1. gaseous TiCl2(NH2)2, name: diamidodichlorotitanium: binary-encounter-Bethe (BEB) theory on Hartree-Fock orbitals with an ωB97M-V threshold (remark: not checked against measurements; Hartree-Fock's electronic state may differ from DFT's) maximum total electron ionization cross section σ_max 14.2 Å², electron ionization (EI) cross-section peak energy 76 eV
2. gaseous As(NH2)2, name: diamidoarsenic: binary-encounter-Bethe (BEB) theory on Hartree-Fock orbitals with an ωB97M-V threshold (remark: not checked against measurements) maximum total electron ionization cross section σ_max 9.10 Å², electron ionization (EI) cross-section peak energy 69 eV
3. gaseous SeOF2, name: difluorooxoselenium: binary-encounter-Bethe (BEB) theory on Hartree-Fock orbitals with an ωB97M-V threshold (remark: not checked against measurements) maximum total electron ionization cross section σ_max 5.97 Å², electron ionization (EI) cross-section peak energy 106 eV
4. gaseous Sn(NMe2)4, name: tetrakis(dimethylamido)tin (TDMASn): binary-encounter-Bethe (BEB) theory on Hartree-Fock orbitals with an ωB97M-V threshold (remark: not checked against measurements) maximum total electron ionization cross section σ_max 34.7 Å², electron ionization (EI) cross-section peak energy 75 eV
5. gaseous Ir(NH2), name: amidoiridium: binary-encounter-Bethe (BEB) theory on Hartree-Fock orbitals with an ωB97M-V threshold (remark: not checked against measurements; its ionization threshold is unsure; Hartree-Fock's electronic state may differ from DFT's) maximum total electron ionization cross section σ_max 9.20 Å², electron ionization (EI) cross-section peak energy 71 eV
6. gaseous BH(NMe2)2, name: bis(dimethylamino)borane: binary-encounter-Bethe (BEB) theory on Hartree-Fock orbitals with an ωB97M-V threshold (remark: not checked against measurements) maximum total electron ionization cross section σ_max 17.5 Å², electron ionization (EI) cross-section peak energy 76 eV
7. gaseous ZnMe(OtBu), name: (tert-butoxo)(methyl)zinc: binary-encounter-Bethe (BEB) theory on Hartree-Fock orbitals with an ωB97M-V threshold (remark: not checked against measurements) maximum total electron ionization cross section σ_max 17.7 Å², electron ionization (EI) cross-section peak energy 80 eV
8. gaseous SnMe, name: methyltin: binary-encounter-Bethe (BEB) theory on Hartree-Fock orbitals with an ωB97M-V threshold (remark: not checked against measurements) maximum total electron ionization cross section σ_max 8.31 Å², electron ionization (EI) cross-section peak energy 52 eV
9. gaseous TaS2, name: tantalum disulfide: binary-encounter-Bethe (BEB) theory on Hartree-Fock orbitals with an ωB97M-V threshold (remark: not checked against measurements; Hartree-Fock's electronic state may differ from DFT's) maximum total electron ionization cross section σ_max 13.2 Å², electron ionization (EI) cross-section peak energy 57 eV
10. gaseous Pd(acac), name: (acetylacetonato)palladium: binary-encounter-Bethe (BEB) theory on Hartree-Fock orbitals with an ωB97M-V threshold (remark: not checked against measurements; its ionization threshold is unsure; Hartree-Fock's electronic state may differ from DFT's) maximum total electron ionization cross section σ_max 19.6 Å², electron ionization (EI) cross-section peak energy 84 eV
11. gaseous MnI(CO)3, name: tricarbonyliodomanganese: binary-encounter-Bethe (BEB) theory on Hartree-Fock orbitals with an ωB97M-V threshold (remark: not checked against measurements; its ionization threshold is unsure; Hartree-Fock's electronic state may differ from DFT's; a ground state's spin is unsure) maximum total electron ionization cross section σ_max 15.3 Å², electron ionization (EI) cross-section peak energy 82 eV
12. gaseous GeClI3, name: chlorotriiodogermane: binary-encounter-Bethe (BEB) theory on Hartree-Fock orbitals with an ωB97M-V threshold (remark: not checked against measurements) maximum total electron ionization cross section σ_max 20.7 Å², electron ionization (EI) cross-section peak energy 58 eV